Simulation summary

| crystal | symmetry | case | theory | remark | result |
|---|---|---|---|---|---|
| ordered Hf0.5Zr0.5O2 | Pc, #7 | W on the Hf site complexed with the H interstitial, N↑ − N↓ equivalent to 1 μB at q = -2 and 0 μB at q = -3, higher-lying local minimum at q = -3 | DD-r²SCAN | such values missed their lab check | vertical photoionization energy (electron release from charge -3) 1.38 eV |
| Re2 on θ-TaN(0001) terminated by a full NH layer in place of the next N | - | most stable cluster geometry obtained, surface reaction not included | DFT (PBEsol) | the same calculation in r2SCAN+rVV10 missed its lab check; rests on an intact structure that is metastable against reacting with the surface; an idealized termination | binding energy per atom against isolated adatoms (positive if bound) 0.60 eV; energy to detach one atom as an isolated adatom 1.19 eV; energy per atom relative to the bulk metal 4.12 eV; binding energy per atom against free atoms (positive if bound) 4.67 eV |